Q: What does TASK give for a Se vacancy with added NH near the interface of amorphous HfO2 on monolayer WSe2 (distance to interface 1 = 1.6 Å, in 1L-WSe2) (remark: one site in one model; shallow levels aren't counted)?
A: The charge state stable throughout the bandgap of single-layer WSe2 is 0.00 e.